Computed values

DD-PBE0 on HSE06 geometries run on aluminum nitride, defect pair of sulfur replacing nitrogen and boron replacing aluminum, charge 0, spin 1/2, about Cs symmetry, nucleus: Al with 4 N at 1.90 to 1.97 Å, 3.24 Å from the atom with the most spin (remark: this charge is never the stable one) finished: ²⁷Al CQ = 3.17 MHz, Voronoi atomic spin population ρ = 0.026 electrons
r2SCAN on HSE06 geometries run on θ-Al2O3 (space group C2/m), N on O's site next to a vacancy of O, charge 0, spin 1/2, on the O site with 3 Al at a mean 1.83 Å and the O site with 4 Al at a mean 1.93 Å, about Cs symmetry, nucleus: Al with 4 O at 1.87 to 1.95 Å and 1 N at 1.89 Å, 3.43 Å from the atom with the most spin, mean of 2 alike (remark: this charge is never the stable one) finished: ²⁷Al CQ = -12.4 MHz, Voronoi atomic spin population ρ = 0.086 electrons
HSE06 run on alpha-quartz silicon dioxide (space group #154), defect pair of zirconium replacing silicon and aluminum replacing silicon, charge 0, spin 1/2, about C1 symmetry, nucleus: Al with 4 O at 1.69 to 1.80 Å, part of the defect, 1.8 Å from the atom with the most spin (remark: HSE06, which gave the structure, may spread the hole too far) finished: ²⁷Al CQ = 15.0 MHz, η = 0.58, Voronoi atomic spin population ρ = -0.012 electrons, PAW-sphere s spin population of the atom = -0.003 electrons, PAW-sphere p spin population of the atom = -0.007 electrons, d-orbital spin population in the atom's PAW sphere = -0.003 electrons
PBEsol on HSE06 geometries run on h-boron nitride, defect pair of beryllium replacing boron and aluminum replacing boron, at the measured lattice, charge 0, spin 1/2, about C1 symmetry, nucleus: Al with 4 N at 1.75 to 2.03 Å, part of the defect, 1.79 Å from the atom with the most spin (remark: the sign means little, as η is near 1) finished: ²⁷Al CQ = -12.3 MHz